DFT results

r2SCAN on r2SCAN+rVV10 geometries gives a Ti atom (in Cl3Ti; bonded to 3 Cl, and to N and Ti of the surface) of the adsorbed product of the step TiCl4 → TiCl3* + Cl* on bare TiN(100) (coverage 0.86 per nm²) (remark: not fully relaxed in its magnetic state; the product may have lower forms) a net Bader charge of the titanium atom in the ground state of 1.64 e and a local spin moment ms(Ti) in the ground state of 0.03 μ_B. r²SCAN gives the Vac_O-H_i associate in rutile TiO2 (q = +1) (remark: the H fills the vacancy) a mean QTAIM charge q(Ti) of 3 atoms 2.1 Å from the centre of the defect of 2.29 e, a net atomic charge from Bader analysis for one O atom 2.5 Å from the center of the defect of -1.18 e, a mean QTAIM charge q(O) of 8 atoms 2.7 Å from the centre of the defect of -1.17 e, a mean QTAIM charge q(O) of 2 atoms 2.9 Å from the centre of the defect of -1.17 e, a mean QTAIM charge q(O) of 2 atoms 3.3 Å from the centre of the defect of -1.17 e and a mean QTAIM charge q(O) of 2 atoms 3.9 Å from the centre of the defect of -1.14 e. r2SCAN on r2SCAN+rVV10 geometries predicts that a Ti atom (in I3Ti; bonded to 3 I, and to 4 W of the surface) of reacted TiI4 (split into I3Ti (on W) and I (on W)) on clean W(110) surface (θ = 0.88 nm⁻²) (remark: other products may be lower) has a net Bader charge of the titanium atom in the ground state of 1.17 e, a Bader charge on Ti in the core-hole state, including the charge of the hole of 0.80 e and an adsorbate's uptake of Bader electrons in response to core ionisation (overstates the charge transfer) of 1.29.